Simulation summary

r2SCAN molecular dynamics run on pristine Mo(110) after an uptake of 4.8 N atoms nm⁻², recoil ejection of MoN from the surface, collective kick of the MoN unit (shared ligands in) along the surface normal, outward, 10 Mo–Mo, 1 Mo–N and 2 N–Mo bonds to the surface, Mo at −0.94 Å relative to the highest atom, 0.84 nm² cell, 0 K, one 10.92 eV trajectory, departing species = kicked atoms with ligands that went along, minus any shed finished: surface-normal kinetic energy of the escaping fragment at 13.41 fs = 8.95 eV, surface-normal kinetic energy of the escaping fragment at 26.62 fs = 6.55 eV, surface-normal kinetic energy of the escaping fragment at 43.37 fs = 4.48 eV, surface-normal kinetic energy of the escaping fragment at 59.32 fs = 4.62 eV, surface-normal kinetic energy of the escaping fragment at 78.97 fs = 3.54 eV, surface-normal kinetic energy of the escaping fragment at 104.23 fs = 1.09 eV
r2SCAN molecular dynamics run on OH/H-terminated Si0.5Ge0.5(100), OH on dimer Si and H on dimer Ge, on alternate sides of the row, recoil ejection of GeH from the surface, kick along the outward normal to the group GeH as a whole, which has 1 Ge-Ge and 2 Ge-Si bonds to the surface and whose Ge lies 2.12 Å below the highest atom, 1.22 nm² cell at 0 K, one trajectory after a recoil of 8.166 eV, the departing fragment being the kicked atoms with any ligands that hung on them, less any that have broken away finished: surface-normal kinetic energy of the escaping fragment at 11.8 fs = 7.22 eV, surface-normal kinetic energy of the escaping fragment at 23.8 fs = 5.36 eV, surface-normal kinetic energy of the escaping fragment at 38.8 fs = 3.33 eV, surface-normal kinetic energy of the escaping fragment at 57.32 fs = 2.01 eV, surface-normal kinetic energy of the escaping fragment at 82.86 fs = 1.21 eV, surface-normal kinetic energy of the escaping fragment at 112.17 fs = 1.07 eV
r2SCAN molecular dynamics run on rearranged form of amorphous HfO2 with F, then modified (added HF: 1.7 per nm²), recoil ejection of HfF from the surface, 12.23 eV kick of the HfF group as a whole away from the surface along its normal, attached through 4 Hf-F and 1 Hf-O bonds, Hf 1.84 Å below the topmost atom, 1.19 nm² cell at 0 K, one trajectory, fragment = kicked atoms with any co-departing ligands, minus dropped ones (remark: may be off, as the trajectory didn't conserve energy well; a learned potential made the glass) finished: surface-normal kinetic energy of the escaping fragment at 191.8 fs = 1.15 eV, surface-normal kinetic energy of the escaping fragment at 250.3 fs = 0.75 eV, surface-normal kinetic energy of the escaping fragment at 305.8 fs = 1.02 eV, surface-normal kinetic energy of the escaping fragment at 368.8 fs = 0.39 eV
r2SCAN molecular dynamics run on (0001) surface of α-quartz SiO2 bearing 9.7 geminal silanols per nm², with 0.7 HF per nm² added, recoil ejection of SiF(OH) from the surface, SiF(OH) given 18.82 eV along the outward surface normal as one unit, bound by 2 Si-O bonds, Si 3.17 Å beneath the top atom, 1.44 nm² cell, T = 0 K, one MD run, leaving fragment counted as the kicked atoms and any ligands that stayed on them, without those that detached (remark: may be off, as the trajectory didn't conserve energy well) finished: surface-normal kinetic energy of the escaping fragment at 138.2 fs = 0.43 eV, surface-normal kinetic energy of the escaping fragment at 175.55 fs = 0.67 eV, surface-normal kinetic energy of the escaping fragment at 218.84 fs = 0.58 eV, surface-normal kinetic energy of the escaping fragment at 251.13 fs = 0.93 eV, surface-normal kinetic energy of the escaping fragment at 281.71 fs = 0.72 eV
r2SCAN molecular dynamics run on pristine W(110) after an uptake of 1.2 O atoms nm⁻², recoil ejection of WO from the surface, whole WO group kicked away from the surface along its normal, ligands shared with neighbours included, 10 W-W and 2 O-W surface bonds, W 1.16 Å below the topmost atom, 0.85 nm² slab cell at 0 K, single trajectory, 11.56 eV recoil, fragment = kicked atoms and clinging ligands, less whatever has broken away finished: surface-normal kinetic energy of the escaping fragment at 192.46 fs = 0.68 eV, surface-normal kinetic energy of the escaping fragment at 267.45 fs = 0.23 eV, surface-normal kinetic energy of the escaping fragment at 366.45 fs = 0.27 eV
r2SCAN molecular dynamics run on rearranged form of amorphous Al2O3 with OH, then modified (OH replaced by F: 5.4 per nm²), recoil ejection of AlF from the surface, kick along the outward normal to the group AlF as a whole with ligands that it shared with its neighbours, which has 3 Al-O and 1 F-Al bonds to the surface and whose Al lies 2.24 Å below the highest atom, 1.11 nm² cell at 0 K, one trajectory after a recoil of 21.57 eV, the departing fragment being the kicked atoms with any ligands that hung on them, less any that have broken away (remark: a learned potential made the glass) finished: surface-normal kinetic energy of the escaping fragment at 5.72 fs = 19.98 eV, surface-normal kinetic energy of the escaping fragment at 11.66 fs = 17.93 eV, surface-normal kinetic energy of the escaping fragment at 16.81 fs = 15.93 eV, surface-normal kinetic energy of the escaping fragment at 24.27 fs = 12.60 eV, surface-normal kinetic energy of the escaping fragment at 30.82 fs = 9.69 eV, surface-normal kinetic energy of the escaping fragment at 39.83 fs = 6.08 eV